Simulation summary

Calculations on RbKCdPb (#40) with r²SCAN shifted to the HSE06 gap yield a long-wavelength index of refraction of 3.63, an ion-clamped dielectric constant of 13.2, a real refractive index (589 nm) of 3.17, an optical birefringence (λ → ∞) of 0.875, a 589 nm birefringence of 1.582 and an energy at which direct absorption first reaches 1 per micrometre of 0.62 eV. With r²SCAN+rVV10 shifted to the HSE06 gap, we obtain for Cu$_{2}$CdSiTe$_{2}$Se$_{2}$ (#42) a long-wavelength index of refraction of 2.97, an ion-clamped dielectric constant of 8.80, a real refractive index (589 nm) of 3.31, an optical birefringence (λ → ∞) of 0.123, a 589 nm birefringence of 0.149 and an energy at which direct absorption first reaches 1 per micrometre of 1.31 eV. With r²SCAN+rVV10 shifted to the HSE06 gap, we obtain for RbTl$_{2}$ScBr$_{6}$ (#148) a long-wavelength index of refraction of 1.92, an ion-clamped dielectric constant of 3.68, a real refractive index (589 nm) of 1.98, an optical birefringence (λ → ∞) of 0.009, a 589 nm birefringence of 0.009 and a V$_{d}$ of 20. Calculations on Na$_{5}$Li$_{3}$Ti$_{5}$O$_{14}$ (#1) with r²SCAN shifted to the HSE06 gap yield a long-wavelength index of refraction of 1.98, an ion-clamped dielectric constant of 3.92, a real refractive index (589 nm) of 2.03, an optical birefringence (λ → ∞) of 0.144, a 589 nm birefringence of 0.161 and a V$_{d}$ of 27. Calculations on Na$_{2}$LiCrCl$_{6}$ (#146) with r²SCAN+U shifted to the HSE06 gap yield a long-wavelength index of refraction of 1.76, an ion-clamped dielectric constant of 3.08, a real refractive index (589 nm) of 1.80, an optical birefringence (λ → ∞) of 0.003, a 589 nm birefringence of 0.004 and a V$_{d}$ of 26. With r²SCAN shifted to the HSE06 gap, we obtain for Ag$_{2}$(HF)$_{2}$(HF$_{2}$)F$_{2}$ (#15) a long-wavelength index of refraction of 2.20, an ion-clamped dielectric constant of 4.86, a real refractive index (589 nm) of 1.25, an optical birefringence (λ → ∞) of 1.367, a 589 nm birefringence of 0.905 and an energy at which direct absorption first reaches 1 per micrometre of 0.79 eV. Calculations on RaPdF$_{4}$ (#36) with r²SCAN shifted to the HSE06 gap yield a long-wavelength index of refraction of 1.73, an ion-clamped dielectric constant of 3.00, a real refractive index (589 nm) of 1.79, an optical birefringence (λ → ∞) of 0.178, a 589 nm birefringence of 0.237 and a V$_{d}$ of 15. With r²SCAN+rVV10 shifted to the HSE06 gap, we obtain for Li$_{2}$BaThBr$_{8}$ (#10) a long-wavelength index of refraction of 1.81, an ion-clamped dielectric constant of 3.29, a real refractive index (589 nm) of 1.85, an optical birefringence (λ → ∞) of 0.054, a 589 nm birefringence of 0.062 and a V$_{d}$ of 28. With r²SCAN+rVV10 shifted to the HSE06 gap, we obtain for CsNaAgBr$_{3}$ (#11) a long-wavelength index of refraction of 1.77, an ion-clamped dielectric constant of 3.13, a real refractive index (589 nm) of 1.81, an optical birefringence (λ → ∞) of 0.012, a 589 nm birefringence of 0.016 and a V$_{d}$ of 27. Calculations on KEuBr$_{3}$ (#148) with r²SCAN+rVV10 shifted to the HSE06 gap yield a long-wavelength index of refraction of 1.65, an ion-clamped dielectric constant of 2.73, a real refractive index (589 nm) of 1.68, an optical birefringence (λ → ∞) of 0.016, a 589 nm birefringence of 0.021 and a V$_{d}$ of 29. With r²SCAN+rVV10 shifted to the HSE06 gap, we obtain for C$_{12}$H$_{8}$O$_{4}$N$_{2}$ (#2) a long-wavelength index of refraction of 1.90, an ion-clamped dielectric constant of 3.62, a real refractive index (589 nm) of 2.00, an optical birefringence (λ → ∞) of 0.710, a 589 nm birefringence of 0.875 and an energy at which direct absorption first reaches 1 per micrometre of 3.62 eV. With r²SCAN+U+rVV10 shifted to the HSE06 gap, we obtain for Cs$_{3}$Tl$_{3}$VBr$_{8}$ (#166) a long-wavelength index of refraction of 1.81, an ion-clamped dielectric constant of 3.28, a real refractive index (589 nm) of 1.86, an optical birefringence (λ → ∞) of 0.006, a 589 nm birefringence of 0.009 and a V$_{d}$ of 24.